Simulation summary

Within GGA-PBEsol, FeRe [C2/m] (cell parameters taken from MnFe) is found to have an electronic DOS in a window of about ±0.2 eV centered on the Fermi energy of 0.753 states/eV per atom and a mean carrier speed at the Fermi energy of 4.558 10⁵ m/s.
MgMnPtRh [F-43m] was studied in HSEsol, where its electronic DOS in a window of about ±0.2 eV centered on the Fermi energy equals 0.223 states/eV per atom, its spin polarisation of the electronic states near the Fermi level equals -22.84 %, its G_Hill equals 81.41 GPa, its aggregate Young's modulus Y (VRH) equals 208.6 GPa, its c11 equals 236.4 GPa and its c12 equals 120.2 GPa.